First-principles data

According to HSE06, a W_i center in sellaite (MgF2) (Δμi = 0 for all elements, relative to the elemental phases) (remark: a lower state may be missing; an unsure finite-size correction; a hybrid suits this metal reservoir poorly; not checked against measurements) has an energy of formation for net charge +5 with the electron chemical potential at the VBM of -11.13 eV.
At the GGA-PBEsol level, the band of the O-H stretch of OH bonded to Si (one mode per cell) at the reacting site after the step In-O-H* + HfCl4 → In-O-HfCl3* + HCl (earlier: InMe3 binds at O-H and loses Me as CH4, then H2O replaces the grafted group's Me with OH, releasing CH4 (twice)) on hydroxylated α-cristobalite SiO2(101) (single silanols, 4.9 OH/nm²) (A_cell = 1.6 nm²) (remark: another conformer than in r2SCAN+rVV10; the product may have lower forms) shows a bond length averaged over the stretching bonds of 0.974 Å.
At the r²SCAN level, As on Si's site next to interstitial Ni in diamond cubic Si [Fd-3m] (net spin 0 μB at charge +1 and 1 μB at charge 0) (remark: the pair isn't bound at some charges; depends on the cell's size; from an extrapolated curve; such barriers missed their lab check, and real ones can be far lower) shows an Eb,n (classical, CC diagram, q = +1 before capture) of 0.02 eV.
At the GGA-PBEsol level, the band of the antisymmetric N-C stretch of CH3 bonded to N (mixed with the rock of CH3 bonded to N; 3 modes per cell) at the reacting site after the step C-H* + Hf(NMe2)4 → C-Hf(NMe2)3* + HNMe2 on diamond(111), with one H on each top C atom (0.9 nm² cell) (remark: not checked against measurements; the product may have lower forms; rough, from few k-points) shows an IIR per cell (in-plane, x + y) of 160 km/mol.
According to RPBE//rev-vdW-DF2, CH2CCH(CH2)O* + O* -> CH2CH(O)CCH* + OH* on Rh (100) (remark: a lower path, on which other bonds change too, may exist) has an Ea relative to separately adsorbed reactants of 1.09 eV.
According to TASK, defect complex of C_O and H near the interface of amorphous Al2O3 on amorphous InGaZnO4 (distance from interface 2 into the amorphous InGaZnO4: 6.3 Å) (remark: one site in one model; the glass itself may hold the carrier; the passivant doesn't stay bonded at the defect; the defect moves or rebonds away from this site; includes a wider rearrangement of the stack; an unsure charge correction; its depth differs with its charge; the same calculation in HSE06 missed its lab check) has a trap energy ET − EV for the +7/+1 transition, with respect to the a-InGaZnO4 valence band of 2.46 eV.
According to r2SCAN+rVV10, one H2 molecule in non-crystalline GeO2 (at one cell's bottleneck, in a ring of 7 Ge and 7 O atoms, centred 2.31 Å from the nearest atom of the undisturbed glass, closest contact H to O 2.49 Å) (remark: not checked against measurements; a learned potential made the glass; one of the path's saddles is unconfirmed, so the barrier may be too low) has a permeation activation energy EP (maximum along the most favorable pathway through the glass, measured from the free gas) of 0.13 eV, a percolation barrier for diffusion through the glass, measured from the deepest site of 0.24 eV and a ZPE-corrected minus uncorrected permeation barrier of 0.09 eV.
According to HSE06 ΔSCF on r2SCAN geometries, the (C_O–Mg_Hf) defect complex in HfZrO4 [Pc, #7] (polar orthorhombic phase, Hf and Zr in alternate (001) planes, charge -2, on the O site with 2 Hf at 2.04 to 2.14 Å and 1 Zr at 2.17 Å, atom: C with 1 O at 1.53 Å, 2 Zr at 2.13 to 2.47 Å, 1 Hf at 2.18 Å and 1 Mg at 2.21 Å, part of the defect) (remark: such values missed their lab check) has a C 1s XPS chemical shift vs. C on the O site (q = -2) of 2.19 eV.
According to rev-vdW-DF2 on r2SCAN+rVV10 geometries, one Kr atom in non-crystalline Ga2O3 (at one cell's bottleneck, in a ring of 6 Ga and 6 O atoms, centred 1.23 Å from the nearest atom of the undisturbed glass, closest contact Kr to O 2.53 Å) (remark: not checked against measurements; a learned potential made the glass; bonds of the glass change; a lower path may be missing) has a permeation activation energy EP (maximum along the most favorable pathway through the glass, measured from the free gas) of 5.70 eV and a percolation barrier for diffusion through the glass, measured from the deepest site of 3.99 eV.
According to rev-vdW-DF2, an ordered monolayer of the sulfonic acid C10H5F17O3S (R-SO3H → RSO3* + H*, R = 1H,1H,2H,2H-perfluorodecyl, H* on a surface anion) on pristine (110) surface of rutile SnO2 (remark: this kind of calculation missed its lab check; sensitive to the slab's thickness) has a surface coverage that minimizes the energy per molecule (out of 1.86, 2.33 and 3.11) of 2.33 molecules/nm².
According to r2SCAN on HSE06 geometries, the (N_O–Si_Zr) defect complex in baddeleyite (ZrO2) (charge +2, spin 1/2, on the O site with 3 Zr at a mean 2.09 Å, about C1 symmetry, nucleus: O with 3 Zr at 2.05 to 2.15 Å, 2.69 Å from the atom with the most spin) (remark: the sign means little, as η is near 1) has a ¹⁷O nuclear quadrupole coupling e²Qq/h of 0.76 MHz.
According to r2SCAN+rVV10, an M-phase (P21/c) ZrO2 (111) film with 6 layers of metal ions and vacuum on both sides (bare film, 1 Zr replaced by La with 1 H at interstitial sites per 49 Å², dopants one cation layer below the surface) (remark: this method missed its lab check) has a segregation energy, E(La at site) − E(La at slab centre) of -0.789 eV per La.
According to r²SCAN, an O atom (bonded to 1 In, 2 Ga and 1 Zn; 2.84 Å from the defect) at interstitial H (charge -1; as H on metal; nearest metals Ga at 1.7 Å, In at 1.8 Å, Zn at 3.0 Å, In at 3.0 Å and Zn at 3.1 Å) in non-crystalline In–Ga–Zn oxide with [In]:[Ga]:[Zn] = 2:1:2 (remark: not checked against measurements; a learned potential made the glass; usually not the lowest form at this charge; includes a lasting rearrangement of the glass; without the cell's charged background, about 0.2 eV higher per unit of positive charge; with the core hole its sign may differ) has an initial-state O 1s core-level binding energy shift relative to the O average in the defect-free film of 0.70 eV and a change in the atom's initial-state O 1s binding energy on introducing the defect of -0.14 eV.
According to r2SCAN+rVV10 on rescaled r2SCAN geometries, N migration by the interstitial mechanism in Ti2AlC [P63/mmc] (remark: not checked against measurements; reaching this path from the most stable site may cost more) has an activation barrier for 3D migration neglecting zero-point vibrational energy of 3.67 eV and a ZPE-corrected 3D migration barrier (ZPE from r2SCAN) of 3.64 eV.
According to rev-vdW-DF2, the PtSSe-on-HfS2 bilayer, AbC BcA stacked, with the PtSSe layer ordered S-Pt-Se upward (site order bottom to top, uppercase = anion, coherently strained layers) (remark: not checked against measurements) has a ΔV (top vacuum − bottom vacuum) of 666.5 mV, an ω_shear (rigid layers) of 12.3 cm^-1 and an interlayer breathing mode of rigid layers of 29.3 cm^-1.
At the PW6B95-D3(BJ)//ωB97X-D3(BJ) level, the pre-reactive complex in the gas-phase reaction of RhF6 with (CH3)3CNH2 forming Rh((CH3)3CNH)F5 and HF (quartet PES) (remark: not checked against measurements) shows an enthalpy relative to the separated reactants at 298 K of -222.8 kJ mol⁻¹.
According to HSE06, the (N_O–H_i) defect complex in hexagonal La2O3 [P-3m1, #164] (charge -1, spin 1/2, on the O site with 6 La at a mean 2.73 Å, about C3v symmetry, nucleus: O with 4 La at 2.30 to 2.42 Å and 1 H at 2.64 Å, 2.64 Å from the atom with the most spin, mean of 3 alike) (remark: this charge is never the stable one) has a ¹⁷O A_iso of -2.96 MHz, an electron–nuclear dipolar coupling constant T for ¹⁷O (A∥ = A_iso + 2T) of -3.93 MHz, a ¹⁷O nuclear quadrupole coupling e²Qq/h of 1.04 MHz, an EFG asymmetry (Vxx − Vyy)/Vzz of 0.28, a spin density integrated over the atom's Voronoi cell of 0.047 electrons and a spin-up minus spin-down p occupation in the atom's PAW sphere of 0.016 electrons.
At the DD-r2SCAN level, a Hf_Al center in theta-Al2O3 [C2/m, #12] (Al site with 6 O ligands, mean bond length 1.93 Å, net spin moment 1 μB when the charge is 0 and 0 μB when it is -1) (remark: such barriers missed their lab check, and real ones can be far lower) shows an Eb,n (classical, CC diagram, q = 0 before capture) of 0.02 eV and a Marcus barrier for conduction-band electron capture by the 0 charge state of 0.02 eV.
At the PBEsol ΔSCF on r2SCAN+rVV10 geometries level, a C atom (bonded to 3 H and Si) of intact adsorbed SiMeCl3 on amorphous HfO2 with 6.7 OH per nm² (coverage 0.84 per nm²) (remark: its lab check passed, but had no case like this; one small patch, and a learned potential made the glass; at best metastable, as a reacted form is lower; a bond of the surface opens) shows a binding energy Eb of the carbon 1s level with respect to the vacuum level of the surface without adsorbates (calibrated to one measured line) of 289.06 eV.
At the HSE06 on r2SCAN geometries level, an In atom (neighbours O at 2.09, 2.18, 2.21, 2.34 and 2.43 Å; H at 1.74 Å; nearest metal Ga at 3.11 Å; 1.74 Å from the defect) at interstitial H (charge -1; as H on metal; nearest metals In at 1.7 Å, In at 2.1 Å, In at 2.9 Å, Ga at 3.0 Å and In at 3.6 Å) in In-Ga-O in the amorphous phase (In:Ga at. ratio 3:1) (remark: such values missed their lab check, which had only other elements; a learned potential made the glass; usually not the lowest form at this charge; includes a lasting rearrangement of the glass) shows a ¹¹⁵In NMR quadrupolar coupling parameter C_Q of -249 MHz and an electric-field-gradient (EFG) asymmetry η of 0.35.
At the r2SCAN ΔSCF on r2SCAN+rVV10 geometries level, a surface O atom (bonded to H and Zn, and to Si of the adsorbate; donating an H bond to O; 0.5 Å above the adsorbate-free surface's top heavy atom) beside reacted SiH2I2 (split into SiH2 (on O) and 2 × I (on Zn)) on hydroxyl-terminated wurtzite ZnO(0001) with bridging OH at a surface density of 5.6 nm⁻² (adsorbate coverage of 0.92 per nm²) (remark: its lab check passed, but had no case like this; the slab has an unscreened polarization field; other products may be lower) shows a relaxation contribution to the O 1s chemical shift with respect to the substrate peak of 1.33 eV.
According to DD-r2SCAN, the (O_C–Vac_Si) defect complex in zinc-blende SiC (minimum-energy configuration at every charge state) (remark: not checked against measurements) has a relaxation volume in charge state -1 with the Fermi level at the valence band maximum of -0.6 Å³, a defect relaxation volume in charge state -1 at EF = E_CBM of -0.3 Å³, a lowest (most negative or least positive) strain derivative of the formation energy among defect orientations, (001) biaxial tension, charge state -1, Fermi level at the valence band maximum of -22 meV/%, a (dE_f/dε_∥)_max over orientations, (001) biaxial strain, tension positive, q = -1, EF = E_VBM of 29 meV/%, a lowest slope of formation energy vs. tensile strain among defect orientations, uniaxial stress along [110], charge -1, Fermi level at the valence band maximum of -16 meV/% and a formation energy change per unit tensile strain under [110] uniaxial stress, highest value over orientations, q = -1, EF at the valence band maximum of 44 meV/%.
According to PBEsol + non-self-consistent spin-orbit coupling on rescaled r2SCAN geometries, a freestanding 1.25 nm (110) film of cubic OsSi [Pm-3m, #221] (thickness of 6 atomic planes) has a density of states at the Fermi level of 0.379 states/(eV atom).
At the PBEsol on HSE06 geometries level, the (Be_Ga–Mn_Ga) defect complex in wurtzite GaN [P6_3mc, #186] (charge -1, spin 2, about Cs symmetry, nucleus: Ga with 4 N at 1.95 to 1.96 Å, 3.18 Å from the atom with the most spin) shows an e²qQ/h for ⁶⁹Ga of 3.37 MHz and a spin density integrated over the atom's Voronoi cell of 0.004 electrons.
According to r²SCAN, Ta self-diffusion along the Σ3 (112)[1-10] symmetric tilt grain boundary in bcc Ta (remark: this method missed its lab check) has a Ta vacancy migration energy along [1-10] of 0.75 eV, a Ta vacancy migration energy along [11-1] of 0.42 eV, an Em of the Ta self-interstitial along [1-10] of 1.30 eV and an Em of the Ta self-interstitial along [11-1] of 0.00 eV.
At the CCSD(T)//ωB97X-D3(BJ) level, the gas-phase dissociative ionization e⁻ + Ti(OMe)4 → Ti(OMe)3 + OCH3⁺ (rearranged) + 2 e⁻ (remark: not checked against measurements) shows a thermodynamic threshold energy at 0 K of 11.30 eV.
At the r2SCAN+rVV10//rev-vdW-DF2 level, the reaction Al(CH3CH(CH2)CH3)2I* → Al(CH3CH(CH2)CH3)I* + CH3CH(CH2)CH3* on Al/Cu-terminated η2-CuAl(001) (axes b < c < a) (remark: this method puts whole depositions too far uphill) shows a reaction energy with each species adsorbed separately of 0.02 eV.
At the PBEsol ΔSCF on r2SCAN+rVV10 geometries level, a Cl atom (bonded to Ge, and to Ir of the surface) of intact adsorbed GeCl4 on (2×2) phase of fcc-site O on Ir(111) at 1/4 ML coverage (adsorbate coverage of 0.98 per nm²) (remark: not checked against measurements; at best metastable, as a reacted form is lower) shows a Cl 2p3/2 BE shift (after adding the work function of the surface without adsorbates, reference: Cl attached to Ge in GeCl4 vapor) of -2.43 eV.
At the ωB97M-V//ωB97X-D3(BJ) level, gaseous Mn(CF3)(CO)4 (name: tetracarbonyl(trifluoromethyl)manganese) (remark: not checked against measurements; far from the other functionals) shows a vertical EA of 1.46 eV and an AEA of 2.30 eV.
At the HSE06 level, F on O's site in amorphous InGaZnO4 (cooled at 270 K/ps) (mean over 3 sites with 2 In + 1 Ga around the replaced O) (remark: a learned potential made the glass; not checked against measurements; some of its traps are shallow in r2SCAN, and may ionise in a larger cell) shows a (-/+) CTL below the CBM of -0.57 eV.
At the ωB97M-V/C-PCM//B3LYP-D4 with no outer waters and a literature proton hydration energy level, the acid dissociation [Pt(HSO4)(H2O)3]⁺ ⇌ [Pt(SO4)(H2O)3] + H⁺ in water (ligand, in any protonation state: sulfate) (remark: the same calculation in ωB97M-V/SMD missed its lab check) shows an acidity constant pK_a at 25 °C of -8.9.
At the one-shot HSE06 on r2SCAN+rVV10 orbitals and geometries level, an M-phase (P21/c) HfO2 (-111) film with 6 layers of metal ions and vacuum on both sides (2×1 cell, bare, 2 Y_Hf + 1 V_O per 87 Å² cell, dopants in the second cation layer) (remark: not checked against measurements; includes a move of the O vacancy to the surface) shows a solution energy with chemical potentials set by bixbyite-type Y2O3 and m-HfO2 of 0.531 eV per Y.